First-principles data

Calculations on β-Li₃Sb (+2.4% biaxial strain in the (111) plane) with DFT-PBEsol yield an effective mass of electrons of 0.36 mₑ.

Calculations on SrMgS2 in R-3m with DFT-PBEsol yield an effective mass of electrons of 0.42 mₑ.

Calculations on In2Ag4Cl5Br in P3m1 (-1% biaxial strain in the (10-10) plane) with DFT-PBE yield an effective mass of electrons of 0.40 mₑ.

Calculations on ZrGeO₄ in P4̄m2 with DFT-PBEsol yield an effective mass of electrons of 0.25 mₑ.

Calculations on CdBe₅Se₆ in P3m1 with DFT (LDA) yield an effective mass of electrons of 0.32 mₑ.

Calculations on ordered Si₀.₇₅Ge₀.₂₅O₂ in R3̄ (+1.5% biaxial strain in the (0001) plane) with rev-vdW-DF2 yield an effective mass of electrons of 0.36 mₑ.

Calculations on TaNbO5 in Pmn21 (-1.5% biaxial strain in the (001) plane) with DFT-PBEsol yield an effective mass of electrons of 0.49 mₑ.

Calculations on PbZrO₃ in Pm3̄m with DFT (LDA) yield an effective mass of electrons of 0.27 mₑ.

With DFT-PBEsol, we obtain for GeSi₂N₄ in Cc (-2.25% biaxial strain in the (001) plane, other dimensions held) (remark: doubtful) an effective mass of electrons of 0.71 mₑ.

With DFT-PBEsol, we obtain for CdZnIn4O8 in F-43m (at 20 GPa) an effective mass of electrons of 0.21 mₑ.

Calculations on Ag₂LiCl₂Br in P3m1 (+1.5% biaxial strain in the (0001) plane) with DFT-PBEsol yield an effective mass of electrons of 0.29 mₑ.

With mBJ, we obtain for α-AgSbS2 in C2/c an effective mass of electrons of 0.75 mₑ.

With DFT-PBEsol, we obtain for Hf₃Si₃N₈ in C2 an effective mass of electrons of 0.62 mₑ.

With WC, we obtain for PbZnSSe in P3m1 (at 4 GPa) an effective mass of electrons of 0.62 mₑ.

Calculations on InCu₇O₄ in C2/m (+2.4% biaxial strain in the (001) plane) with optB88-vdW (remark: doubtful) yield an effective mass of electrons of 0.96 mₑ.

Calculations on Sn₃N₄ in P31c with mBJ yield an effective mass of electrons of 0.19 mₑ.